Simulation summary

one-shot HSE06 on r2SCAN+rVV10 orbitals and geometries predicts that a Pca2_1 ZrO2 (100) slab in vacuum (6 cation layers) (c is the polar axis, 1×2 cell, bare, 1 Nb substituting Zr plus 1 N substituting O per 51 Å² cell, in the outermost cation layer) (remark: the same calculation in r2SCAN+rVV10 missed its lab check; the doped film is only metastable with the dopants in the middle) has a segregation energy from the film center, negative if favorable of -0.701 eV per Nb.